DFT results

* one CO2 on free-standing 1L h-BN with a ring hexavacancy (6 edge atoms, one H each): r2SCAN+rVV10 (remark: r2SCAN+rVV10 missed its lab check on the few such cases measured; bonds of the sheet break open; the molecule pulls one of the sheet's atoms from its place; one such state, which may not be the lowest) energy relative to the free gas (chemisorbed) -0.71 eV